Computed values

La$_{2}$MgAu$_{4}$Ga$_{3}$ intermetallic (space group P-4m2)
functional: r2SCAN
Mg quadrupolar coupling magnitude: 0.203 MHz
maximum magnesium nuclear quadrupole resonance (NQR) frequency: 0.061 MHz

C$_{4}$H$_{14}$F$_{5}$N$_{2}$Sc (space group Ibam)
functional: r2SCAN+rVV10
Sc quadrupolar coupling magnitude: 17.8 MHz
maximum scandium nuclear quadrupole resonance (NQR) frequency: 3.82 MHz

cesium potassium neptunium oxide Cs$_{2}$KNp$_{3}$O$_{12}$ (space group R-3m)
functional: r2SCAN
K quadrupolar coupling magnitude: 1.62 MHz
maximum potassium nuclear quadrupole resonance (NQR) frequency: 0.810 MHz
principal EFG component V$_{zz}$ at the Np site: 111 ×10²¹ V/m²
(V$_{xx}$ − V$_{yy}$)/V$_{zz}$ at the Np site: 0.16

calcium niobium vanadium oxide Ca$_{2}$NbVO$_{6}$ (space group P2$_{1}$/c)
functional: r2SCAN+U
Nb quadrupolar coupling magnitude: 35.0 MHz
maximum niobium nuclear quadrupole resonance (NQR) frequency: 5.65 MHz
principal EFG component V$_{zz}$ at the V site: -8.59 ×10²¹ V/m²
(V$_{xx}$ − V$_{yy}$)/V$_{zz}$ at the V site: 0.16
V quadrupolar coupling magnitude: 10.8 MHz
maximum vanadium nuclear quadrupole resonance (NQR) frequency: 2.31 MHz

NbBi$_{2}$ intermetallic (space group I4/mcm)
functional: r2SCAN+rVV10
Bi quadrupolar coupling magnitude: 315 MHz
maximum bismuth nuclear quadrupole resonance (NQR) frequency: 51.8 MHz

manganese ruthenium arsenide MnRuAs (space group Pnma)
functional: r2SCAN
Ru quadrupolar coupling magnitude: 34.0 MHz
maximum ruthenium nuclear quadrupole resonance (NQR) frequency: 9.63 MHz
principal EFG component V$_{zz}$ at the As site: 8.99 ×10²¹ V/m²
(V$_{xx}$ − V$_{yy}$)/V$_{zz}$ at the As site: 0.57
As quadrupolar coupling magnitude: 67.6 MHz
maximum arsenic nuclear quadrupole resonance (NQR) frequency: 35.5 MHz

MgTiPd4Zn2 (space group P4/mmm)
functional: r2SCAN
Ti quadrupolar coupling magnitude: 6.93 MHz
maximum titanium nuclear quadrupole resonance (NQR) frequency: 1.49 MHz
principal EFG component V$_{zz}$ at the Pd site: 4.13 ×10²¹ V/m²
(V$_{xx}$ − V$_{yy}$)/V$_{zz}$ at the Pd site: 0.01
Pd quadrupolar coupling magnitude: 65.9 MHz
maximum palladium nuclear quadrupole resonance (NQR) frequency: 19.8 MHz

BaSc2Bi2 (space group I4/mmm)
functional: r2SCAN+rVV10
Sc quadrupolar coupling magnitude: 12.7 MHz
maximum scandium nuclear quadrupole resonance (NQR) frequency: 2.71 MHz
principal EFG component V$_{zz}$ at the Bi site: 18.9 ×10²¹ V/m²
(V$_{xx}$ − V$_{yy}$)/V$_{zz}$ at the Bi site: 0.00
Bi quadrupolar coupling magnitude: 193 MHz
maximum bismuth nuclear quadrupole resonance (NQR) frequency: 32.1 MHz